[r2SCAN+rVV10] CoGeMo2Se6 [P-3m1]: volume = 20.1 Å³/atom